Computed values

crystal; space group; system; method; remark; result
ε-InSe; -; Re substitutional on In (site 2 of 2), 1 of 16 replaced; DFT-LDA; doubtful; "cell spin magnetic moment 0.000 Bohr magnetons; maximum spin magnetic moment on a single atom 0.000 Bohr magnetons"
pyrochlore Sc2Mn2O7; -; Bi substitutional on Mn, 1 of 8 replaced; r2SCAN+rVV10; -; "cell spin magnetic moment 22 Bohr magnetons; maximum spin magnetic moment on a single atom 2.705 Bohr magnetons"
InSnI3; Cmcm, #63; S substitutional on I (site 2 of 2), 1 of 18 replaced; DFT-LDA; -; "cell spin magnetic moment 1 Bohr magnetons; maximum spin magnetic moment on a single atom 0.397 Bohr magnetons"
Na2LiTlCl6; R3, #146; neutral Na-on-Tl antisite, supercell size: 40 atoms; r2SCAN+D3(BJ)-ATM; -; "cell spin magnetic moment 2 Bohr magnetons; maximum spin magnetic moment on a single atom 0.460 Bohr magnetons"
Mn2CoAl; F-43m, #216; Ag substitutional on Mn (next to 4 Co and 4 Mn), 1 of 16 replaced; r2SCAN+rVV10; doubtful: the moment doesn't fit the electron count, so bands are partly filled on this k-mesh; "cell spin magnetic moment 58.6 Bohr magnetons; maximum spin magnetic moment on a single atom 3.587 Bohr magnetons"
CaAl2O4; P21/m, #11; C substitutional on O (site 3 of 4), doped with 6.25% carbon; r2SCAN meta-GGA; -; "cell spin magnetic moment 2 Bohr magnetons; maximum spin magnetic moment on a single atom 1.090 Bohr magnetons"
scheelite-type YVO4; I41/a, #88; Ge substitutional on vanadium, doped with 12.5% germanium; r2SCAN meta-GGA; -; "cell spin magnetic moment 1 Bohr magnetons; maximum spin magnetic moment on a single atom 0.137 Bohr magnetons"
AgNi2VS4; P-42m, #111; Cd substitutional on vanadium, 1 of 4 replaced; HSEsol; -; "cell spin magnetic moment 11 Bohr magnetons; maximum spin magnetic moment on a single atom 1.304 Bohr magnetons"
orthorhombic BeSiN2; -; Au substitutional on Be, 1 of 8 replaced; GGA-PBEsol; -; "cell spin magnetic moment 1 Bohr magnetons; maximum spin magnetic moment on a single atom 0.310 Bohr magnetons"
CaB2N3H13; P21/c, #14; C substitutional on N (site 3 of 3), 1 of 12 replaced; rMS-RPBEl; -; "cell spin magnetic moment 0.999 Bohr magnetons; maximum spin magnetic moment on a single atom 0.447 Bohr magnetons"
CoCuO3; R-3, #148; Rh substitutional on Co, 1 of 8 replaced; GGA-PBEsol; doubtful: the cells may be in different spin or electronic states, so their differences needn't come from the stated change; cell spin magnetic moment 0.175 Bohr magnetons
pseudobrookite-type Al2TiO5; -; Mn substitutional on Ti, 1 of 6 replaced; r2SCAN+rVV10; -; "cell spin magnetic moment 3 Bohr magnetons; maximum spin magnetic moment on a single atom 2.550 Bohr magnetons"